Calculated properties

transition-state theory on rev-vdW-DF2//r²SCAN+rVV10 predicts that the reaction PH3(g) + H* → PH2* + H2(g) (exchange with a surface group; the two bonds swap partners) at a surface Si atom on hydrogen-passivated silicon (110) surface (lateral cell area of 1.25 nm²) (remark: not checked against measurements) has a log10 of the rate of crossing the barrier in s⁻¹ (from the gas at 1 Torr, per free site, 400 °C) of -11.6, a log10 of the rate of crossing the barrier in s⁻¹ (from the gas at 1 Torr, per free site, 600 °C) of -8.2, a log10 of the rate of crossing the barrier in s⁻¹ (from the gas at 1 Torr, per free site, 800 °C) of -6.0 and a log10 of the rate of crossing the barrier in s⁻¹ (from the gas at 1 Torr, per free site, 1000 °C) of -4.4.

transition-state theory on r²SCAN+rVV10 gives the ligand transfer F* + GeCl4 → Cl* + GeFCl3, which hands Cl to a top Si atom (originally bonded to 3 O and 1 F) on α-cristobalite SiO2(101) with 4.9 F atoms per nm² (A = 1.63 nm² per surface cell) (remark: this method missed its lab check on barriers) a log10 of the rate of crossing the barrier in s⁻¹ (from the gas at 1 Torr, per free site, 150 °C) of -19.9, a log10 of the rate of crossing the barrier in s⁻¹ (from the gas at 1 Torr, per free site, 250 °C) of -16.0, a log10 of the rate of crossing the barrier in s⁻¹ (from the gas at 1 Torr, per free site, 350 °C) of -13.2, a log10 of the rate constant of crossing the barrier in s⁻¹ (from the adsorbed state, 150 °C) of -12.7, a log10 of the rate constant of crossing the barrier in s⁻¹ (from the adsorbed state, 250 °C) of -8.1 and a log10 of the rate constant of crossing the barrier in s⁻¹ (from the adsorbed state, 350 °C) of -4.9.

transition-state theory on r²SCAN+rVV10 gives the etch step (*Ge)(*GeH)(*Si)Si(OH) + HF(g) → (*Ge)(*GeH)SiF(OH) + *SiH (HF breaking the Si-Si back bond) on slab of Si0.5Ge0.5(100) with OH and H bonded to the Si and Ge atoms of each dimer, respectively, on alternating sides of the row (scission of the 2.36 Å bond at the Si center initially coordinated by one O (1.66 Å), one Si (2.36 Å) and two Ge (2.40, 2.47 Å), 1.22 nm² cell) (remark: this method missed its lab check on barriers; one random arrangement of the alloy) a log10 of the rate of crossing the barrier in s⁻¹ (from the gas at 1 Torr, per free site, 250 °C) of -6.5, a log10 of the rate of crossing the barrier in s⁻¹ (from the gas at 1 Torr, per free site, 600 °C) of -2.8, a log10 of the rate constant of crossing the barrier in s⁻¹ (from the adsorbed state, 25 °C) of -14.6, a log10 of the rate constant of crossing the barrier in s⁻¹ (from the adsorbed state, 250 °C) of -2.9 and a log10 of the rate constant of crossing the barrier in s⁻¹ (from the adsorbed state, 600 °C) of 3.4.

transition-state theory on r²SCAN+rVV10 predicts that the etch step (*N)3Si(NH2) + H2O(g) → (*N)2Si(NH2)(OH) + *NH (H2O breaking the Si-N back bond) on amorphous Si3N4 with 4.3 NH2 and 4.3 NH per nm² (at the Si that starts bonded to N at 1.73, N at 1.73, N at 1.79 and N at 1.79 Å, whose 1.79 Å bond breaks, 1.16 nm² cell) (remark: this method missed its lab check on barriers; its edge-sharing tetrahedra may be unusually reactive; one patch of a glass that a learned potential made; one site of one small amorphous model; the surface is metastable, as it has a lower form) has a log10 of the rate of crossing the barrier in s⁻¹ (from the gas at 1 Torr, per free site, 250 °C) of -0.3, a log10 of the rate of crossing the barrier in s⁻¹ (from the gas at 1 Torr, per free site, 600 °C) of 0.3, a log10 of the rate constant of crossing the barrier in s⁻¹ (from the adsorbed state, 25 °C) of -1.7, a log10 of the rate constant of crossing the barrier in s⁻¹ (from the adsorbed state, 250 °C) of 4.2 and a log10 of the rate constant of crossing the barrier in s⁻¹ (from the adsorbed state, 600 °C) of 7.3.

transition-state theory on RPBE//r²SCAN+rVV10 gives the reaction SiCl2(g) + CH3* → CH2(SiHCl2)* (insertion in a surface bond) at a surface Si atom on otherwise H-covered 4H-SiC(0001) (H* on an Si next to the site, 0.98 nm² cell) (remark: not checked against measurements) a log10 of the rate of crossing the barrier in s⁻¹ (from the gas at 1 Torr, per free site, 1100 °C) of -6.1, a log10 of the rate of crossing the barrier in s⁻¹ (from the gas at 1 Torr, per free site, 1350 °C) of -4.8 and a log10 of the rate of crossing the barrier in s⁻¹ (from the gas at 1 Torr, per free site, 1600 °C) of -3.8.

transition-state theory on r²SCAN+rVV10 gives the etch step (*Ge)2(*GeH)GeF + HCl(g) → (*Ge)(*GeH)GeClF + *GeH (HCl breaking the Ge-Ge back bond) on (2×1) Ge(100) with one hydrogen atom chemisorbed on each atom of the surface dimers (1.28 nm² slab model) (remark: this method missed its lab check on barriers) a log10 of the rate of crossing the barrier in s⁻¹ (from the gas at 1 Torr, per free site, 25 °C) of -14.9, a log10 of the rate of crossing the barrier in s⁻¹ (from the gas at 1 Torr, per free site, 250 °C) of -7.2, a log10 of the rate of crossing the barrier in s⁻¹ (from the gas at 1 Torr, per free site, 600 °C) of -3.0, a log10 of the rate constant of crossing the barrier in s⁻¹ (from the adsorbed state, 25 °C) of -11.8, a log10 of the rate constant of crossing the barrier in s⁻¹ (from the adsorbed state, 250 °C) of -1.3 and a log10 of the rate constant of crossing the barrier in s⁻¹ (from the adsorbed state, 600 °C) of 4.2.